PmCd4Zn2 (space group I4/mmm) by r2SCAN → density 8.27 g cm⁻³, decomposition energy (negative if stable) 127 meV/atom, electronic DOS g(EF) 0.42 per eV per atom
CoBrCl (space group Pna2₁, No. 33) by r2SCAN+U → density 3.37 g cm⁻³, decomposition energy (negative if stable) 41 meV/atom
Ba2C2S (space group P4/nmm) by r2SCAN → density 4.02 g cm⁻³, E_coh 5.46 eV/atom
LiThSi (space group I4/mmm, No. 139), ISPIN = 1 by r2SCAN → density 6.48 g cm⁻³, E_coh 4.51 eV/atom, electronic DOS g(EF) 0.57 per eV per atom
AlAcF6 (space group R-3m) by r2SCAN+rVV10 → density 6.32 g cm⁻³, decomposition energy (negative if stable) -6 meV/atom, E_coh 5.89 eV/atom
KWMoO₆ (space group F-43m, No. 216) by PBE → density 5.87 g cm⁻³, decomposition energy (negative if stable) 50 meV/atom, E_coh 5.90 eV/atom, electronic DOS g(EF) 0.17 per eV per atom
CsCoFeO₄ (space group P6₃, No. 173) by r2SCAN+U → density 4.05 g cm⁻³, decomposition energy (negative if stable) 42 meV/atom
NaTiH₄ (space group P-6, No. 174) by r2SCAN → density 2.55 g cm⁻³, decomposition energy (negative if stable) 73 meV/atom, E_coh 2.81 eV/atom, electronic DOS g(EF) 0.21 per eV per atom
LaRh₆Ge₄ (space group P-6m2, No. 187) by r2SCAN → density 10.03 g cm⁻³, decomposition energy (negative if stable) -41 meV/atom, E_coh 5.51 eV/atom, electronic DOS g(EF) 0.35 per eV per atom
Ba₂NCl (space group R-3m, No. 166) by PBE → density 4.77 g cm⁻³, decomposition energy (negative if stable) -78 meV/atom, E_coh 3.97 eV/atom
SrCaPb (space group F-43m, No. 216) by r2SCAN → density 4.63 g cm⁻³, E_coh 2.92 eV/atom
BiInO₃ (space group R-3, No. 148) by r2SCAN → density 8.62 g cm⁻³, decomposition energy (negative if stable) 81 meV/atom, E_coh 4.13 eV/atom
SrAuBi (space group F-43m, No. 216) by r2SCAN → density 9.02 g cm⁻³, decomposition energy (negative if stable) 44 meV/atom, E_coh 3.30 eV/atom, electronic DOS g(EF) 0.072 per eV per atom
RuIr₂Zn (space group P-6m2, No. 187) by PBE → density 16.11 g cm⁻³, decomposition energy (negative if stable) 32 meV/atom, E_coh 5.71 eV/atom, electronic DOS g(EF) 1.08 per eV per atom
AgCdVO₄ (space group I-4, No. 82) by r2SCAN → density 4.71 g cm⁻³, E_coh 4.51 eV/atom
K₂Fe₃Se₄ (space group Ibam, No. 72) by r2SCAN → density 4.30 g cm⁻³, decomposition energy (negative if stable) 0 meV/atom, E_coh 3.69 eV/atom
Na₂PdTe₂ (space group Immm, No. 71) by r2SCAN → density 4.93 g cm⁻³, E_coh 2.95 eV/atom
Sc₄N₂S₃ (space group C2/m, No. 12) by r2SCAN → density 3.22 g cm⁻³, decomposition energy (negative if stable) 43 meV/atom, E_coh 5.99 eV/atom
H₃PO₂ (space group P2₁, No. 4) by optB86b-vdW → density 1.86 g cm⁻³, decomposition energy (negative if stable) 49 meV/atom [experimental value: H3PO2 (phase not stated): density = 1.49 g/cm³ (298 K)]
YReOs (space group P3m1) by r2SCAN → density 14.14 g cm⁻³, decomposition energy (negative if stable) 2 meV/atom, E_coh 6.87 eV/atom, electronic DOS g(EF) 0.77 per eV per atom
Rb₂LiGaF₆ (space group Fm-3m, No. 225) by r2SCAN+rVV10 → density 4.53 g cm⁻³, decomposition energy (negative if stable) 6 meV/atom, E_coh 4.30 eV/atom
CdS (space group Pm-3n, No. 223) by PBE → density 3.73 g cm⁻³, E_coh 2.49 eV/atom [experimental value: CdS (hexagonal, P63mc): density = 4.82 g/cm³ (298 K); CdS (phase not stated): cohesive energy = 128 kcal/mol (atomization energy per formula unit)]
Na₂CrSe₂ (space group C2/m, No. 12) by r2SCAN → density 3.46 g cm⁻³, E_coh 3.15 eV/atom
UCo₂Si₂ (space group I4/mmm, No. 139), ISPIN = 1 by r2SCAN → density 9.76 g cm⁻³, E_coh 5.33 eV/atom, electronic DOS g(EF) 1.132 per eV per atom
Li2MnReO6 (space group R3) by r2SCAN → density 6.08 g cm⁻³, decomposition energy (negative if stable) 75 meV/atom, E_coh 5.10 eV/atom
ScCrSi (space group P4/nmm, No. 129) by r2SCAN → density 4.06 g cm⁻³, E_coh 4.65 eV/atom, electronic DOS g(EF) 0.308 per eV per atom
Sr₃W₂O₉ (space group R-3c, No. 167) by r2SCAN+rVV10 → density 7.01 g cm⁻³, decomposition energy (negative if stable) 63 meV/atom, E_coh 6.37 eV/atom
AuPClF₃ (space group P2₁/m, No. 11) by r2SCAN+rVV10 → density 4.94 g cm⁻³, decomposition energy (negative if stable) -8 meV/atom, E_coh 3.79 eV/atom
CsKS₃ (space group Pnma, No. 62) by r2SCAN+rVV10 → density 2.92 g cm⁻³, decomposition energy (negative if stable) 34 meV/atom, E_coh 3.15 eV/atom
ScAsS (space group P4/nmm) by r2SCAN → density 4.62 g cm⁻³, decomposition energy (negative if stable) 59 meV/atom, E_coh 4.80 eV/atom, electronic DOS g(EF) 0.08 per eV per atom
K₂Sr₈O₉ (space group R-3m, No. 166) by r2SCAN+rVV10 → density 4.45 g cm⁻³, decomposition energy (negative if stable) 35 meV/atom, E_coh 4.98 eV/atom
PbCuNiF₆ (space group P2₁, No. 4) by r2SCAN → density 5.94 g cm⁻³, decomposition energy (negative if stable) 54 meV/atom, E_coh 4.02 eV/atom